First-principles data

When Ba2Ni2Sn2N [C2/m] is calculated with r2SCAN, the states at the Fermi level is 0.43 per eV per atom.
When ScIrBi [F-43m] is calculated with r2SCAN, the states at the Fermi level is 0.80 per eV per atom.
We ran r2SCAN on tetragonal TaNi9Sb2 [#123] and found that its states at the Fermi level is 0.46 per eV per atom.
When monoclinic Ca2Si9B36C [#8] is calculated with r2SCAN, the states at the Fermi level is 0.25 per eV per atom.
We ran r2SCAN on tetragonal RuPd4 [#87] and found that its states at the Fermi level is 1.04 per eV per atom.
We ran r2SCAN on monoclinic V2Zn [#11] and found that its states at the Fermi level is 0.73 per eV per atom.
When Y2AuGa3 [P3m1] is calculated with r2SCAN, the states at the Fermi level is 0.20 per eV per atom.
When orthorhombic Y2Pd3Ge4 [#64] is calculated with r2SCAN, the states at the Fermi level is 0.42 per eV per atom.
We ran r2SCAN on La3YCo [C2/m] and found that its states at the Fermi level is 1.01 per eV per atom.
We ran r2SCAN on monoclinic LaNi3ZnAl [#10] and found that its states at the Fermi level is 0.66 per eV per atom.
When BaCu2S3 [Immm] is calculated with r2SCAN, the states at the Fermi level is 0.49 per eV per atom.
When orthorhombic Y5Ni2In4 [#55] is calculated with r2SCAN, the states at the Fermi level is 0.61 per eV per atom.